## half-Heusler VNiSb, transition: Curie
r2SCAN linear response, Monte Carlo results
Curie temperature by linear response: 708 K

## NiFe10O16 (nickel iron oxide) [C222_1]
r2SCAN linear response, Monte Carlo results
Curie temperature by linear response: 934 K

## W2Fe6C (tungsten iron carbide) [Pmmm], transition: Curie
r2SCAN linear response, Monte Carlo results
Curie temperature by linear response: 1387 K

## Ac4NiMn3O12 (actinium nickel manganese oxide) [R-3], transition: Curie
r2SCAN+U linear response, Monte Carlo results
Curie temperature by linear response: 471 K